Computed values

Formula; Case; Method; Remark; Core-level In 3d binding-energy shift (relative to its element's mean in the defect-free film) [eV]
low-density amorphous structure of InGaZnO4 at 4.75 grams per cubic centimetre; "In atom (with a share of the trapped electrons; neighbours O at 2.14, 2.16, 2.18, 2.33 and 2.41 Å; nearest metal In at 2.97 Å; 2.78 Å from the defect) at interstitial H (charge -1; as a hydroxyl; nearest metals Zn at 2.5 Å, In at 2.8 Å, Ga at 2.9 Å, In at 2.9 Å and Ga at 3.5 Å)"; r2SCAN ΔSCF; "not checked against measurements; a learned potential made the glass; it may ionize in a larger cell; metals trap two of the electrons, and in HSE06 such forms are almost never as stable as charge +1; includes a lasting rearrangement of the glass; without the cell's charged background, about 0.2 eV higher per unit of positive charge"; -0.49